Calculated properties

When a neutral missing O atom (VO) (site 3 of 3) in monoclinic Ca2CoTeO6 (P2_1/c, No. 14) (40 atoms per supercell) is calculated with HSE06, the theoretical largest eigenvalue gap in the neighborhood of the Fermi level is 2.862 eV, the theoretical electronic gap between occupied and empty levels is 2.862 eV, the total magnetic moment per cell is 12 Bohr magnetons and the largest on-site spin moment is 2.707 Bohr magnetons.
We ran SCAN+rVV10 on hexagonal UPtGa (P-62m, No. 189) and found that its N(E) within ~0.4 eV of E_F is 1.692 states/eV per atom, its spin polarization near the Fermi level is 73.57 % and its largest on-site spin moment is 2.069 Bohr magnetons.
When the (100) face of tetragonal TaNb2Mo5 (I4/mmm, No. 139) (film 11.2 angstroms in thickness) is calculated with LDA, the theoretical VBM–CBM gap is 0.00 eV.
When the (001) surface of Mg2CuAs2O8 (P-1) (18.6 Å film) is calculated with PBEsol, the ionization potential (IP) is 6.87 eV.
We ran r2SCAN on YPS (Pnma) and found that its length of lattice vector a is 5.376 Å, its lattice constant b is 5.335 Å and its c lattice constant is 16.75 Å.
When the (001) face of tetragonal YRe4Si2 (P4_2/mnm, No. 136) (film 4.1 angstroms in thickness) is calculated with PBEsol, the N(E) within ~0.2 eV of E_F is 0.832 states/eV per atom.
We ran HSE06+D3(BJ) on orthorhombic Hf2Ta2TeSe (Imma, No. 74) and found that its formation enthalpy is -0.73 eV per atom.
We ran PBEsol on tetragonal Rh4Pt5 (I4/mmm, No. 139) and found that its formation enthalpy is -0.02 eV per atom.
When the (100) surface of RbKBi2O4 (C2) (16.3 Å film) is calculated with LDA, the ionization potential (IP) is 5.30 eV.
We ran PBEsol on a neutral missing Co atom (VCo) in cubic NaYCo4O8 (F-43m, No. 216) (28 atoms per supercell) and found that its avg. 1NN radial relaxation around the defect (+ outward, − inward) is 0.287 Å.
We ran PBEsol on the (001) face of monoclinic Mg2Y6C (C2/m, No. 12) (film 22.7 angstroms in thickness) and found that its N(E) within ~0.2 eV of E_F is 1.299 states/eV per atom.
We ran PBEsol on the (001) face of perovskite CaPbO3 (film 5.7 angstroms in thickness) and found that its theoretical VBM–CBM gap is 1.06 eV.
When Br replacing S (BrS) (next to 1 Ag and 3 Ni) in rhombohedral Ni6AgS8 (R-3, No. 148) (substitution level 1/16) is calculated with r2SCAN, the N(E) within ~0.4 eV of E_F is 0.550 states/eV per atom.
We ran PBEsol on Nb replacing Ti (NbTi) (site 4 of 4) in tetragonal Ti8CN4 (P-4m2, No. 115) (substitution level 1/16) and found that its N(E) within ~0.4 eV of E_F is 0.539 states/eV per atom.
When tetragonal Mg3Sc4Hf (P4/mmm, No. 123) is calculated with HSE06, the N(E) within ~0.4 eV of E_F is 0.697 states/eV per atom.
We ran PBEsol on tetragonal Mn3Co5Ni2 (P4/mmm, No. 123) (remark: not the ground state) and found that its length of lattice vector a is 2.433 Å and its c lattice constant is 17.46 Å.
When hexagonal Zr6PdSe2 (P-62m, No. 189) is calculated with TM, the N(E) within ~0.2 eV of E_F is 0.566 states/eV per atom.
When the (11-20) face of hexagonal Ni3C (P6_322, No. 182) (film 4.5 angstroms in thickness) is calculated with PET-OMat-S (machine-learned potential), the surface energy σ is 2.21 J/m2.
When B2 RhAl (Pm-3m, No. 221) is calculated with r2SCAN-L, the N(E) within ~0.4 eV of E_F is 0.337 states/eV per atom.
We ran PBEsol on tetragonal Li2InGaSe4 (I-4, No. 82) and found that its theoretical largest eigenvalue gap in the neighborhood of the Fermi level is 1.845 eV and its theoretical electronic gap between occupied and empty levels is 1.845 eV.
We ran HSE06+D3(BJ) on a freestanding sheet of monoclinic KOsOBr4 (C2/m, No. 12) (2-layer) (remark: doubtful) and found that its magnetic moment is 0.07 μ_B/atom.
We ran LDA on a neutral missing Al atom (VAl) (site 1 of 2) in rhombohedral Ga3Al4P7 (R3, No. 146) (28 atoms per supercell) (remark: doubtful: the moment doesn't fit the electron count, so bands are partly filled on this k-mesh) and found that its total magnetic moment per cell is 2.161 Bohr magnetons and its largest on-site spin moment is 0.447 Bohr magnetons.
When cubic Li4Cl3Br (Pm-3m, No. 221) is calculated with HSE06, the length of lattice vector a is 5.213 Å.
When the (100) face of paramontroseite VO2 (Pnma, No. 62) (film 4.6 angstroms in thickness) is calculated with HSE06, the magnetic moment is 0.33 μ_B/atom.